GGA-PBEsol run on NaCrO2 [C2/m, #12] finished: volume per atom = 10.0 Å³/atom
SCAN run on NdRh2As2 [P4/nmm] finished: calculated bandgap = 0.00 eV
PBE+U run on Ba2CaV3O9 [C2/m, #12] finished: total magnetic moment per atom = 0.20 μB/atom
GGA-PBEsol run on In3GaS4 [Cmmm, #65] finished: mass per unit volume = 5.339 g/cm3, mean nearest-neighbour distance = 2.735 Å, lattice parameter a = 7.840 Å, lattice parameter b = 11.08 Å, c-axis length = 3.884 Å, average S-site bond length (6 nearest neighbors) = 2.763 Å
HSE06 hybrid DFT run on AlTaO4 [Cmmm], at 9 GPa finished: calculated bandgap = 3.42 eV
SevenNet-l3i5 (machine-learned potential) run on fluorite-type NiSi2, sheared by +0.75% between the [001] and [110] axes finished: lowest optical-branch frequency at the BZ center (negative for an imaginary mode) = 262.5 cm-1
GGA-PBE run on Ca2Co2In [C2, #5] finished: calculated Eg sampled on the k-grid (possibly larger than the full-zone gap, set to 0 when less than 0.1 eV) = 0.00 eV
MACE-MPA-0 (machine-learned potential) run on Sr2TiZnO6 [P4/mmm, #123] finished: VRH shear modulus G = 52.47 GPa, VRH-averaged elastic modulus E = 137.2 GPa, stiffness matrix element C11 = 182.4 GPa, stiffness matrix element C12 = 84.48 GPa, stiffness matrix element C13 = 75.41 GPa, stiffness matrix element C33 = 237.6 GPa
rev-vdW-DF2 run on VSeTe [P-6m2], -2.4% biaxial strain in the (0001) plane finished: total magnetic moment per atom = 0.30 μB/atom
optB88-vdW run on polydymite (Ni3S4), uniaxial ε_[111] = +3%, ε⊥ = 0 finished: calculated bandgap = 0.00 eV
GGA-PBE run on AlBN2 [P3m1], -1.2% uniaxial strain along [0001] finished: volume per atom = 8.3 Å³/atom
rev-vdW-DF2 run on BAs [P6_3/mmc, #194], under biaxial strain of -1% in the (0001) plane finished: energy difference ΔE with respect to the unstrained lattice = 5.178 meV/atom, mean in-plane normal stress in the tension-positive convention = -4.626 GPa